First-principles data

Crystal  Space group  Case  Method  Result
TlTaF8  Amm2  -  SCAN  median energy of optical excitations 9.421 eV
Mg2Ga2O5  P63/mmc  on the lattice of Mg2In2O5  TASK  median energy of optical excitations 9.705 eV
Hg2 S3 Te1 Zn2  Cm, no. 8  -  PBEsol  median energy of optical excitations 3.454 eV
B1 F5 Sr1  Pmn2_1, no. 31  -  PBEsol  median energy of optical excitations 16.45 eV
P3 Sb1  R3, no. 146  -  LAK  median energy of optical excitations 3.282 eV
Ba4 Li1 Nb3 O12  Im-3m, no. 229  -  r2SCAN  median energy of optical excitations 8.159 eV
B3 N4 Sc1  P-43m, no. 215  P-42m configuration  r2SCAN  median energy of optical excitations 8.886 eV
Hf4 O11 Sr4  Amm2, no. 38  -  r2SCAN  median energy of optical excitations 7.551 eV
Pt1 S6 Zr2  P-31m, no. 162  biaxial ε_∥ = +1%, (0001) plane  r2SCAN+D3(BJ)  median energy of optical excitations 3.726 eV; E_strained − E_unstrained 1.706 meV atom⁻¹; average in-plane normal stress (+ tensile, − compressive) 1.303 GPa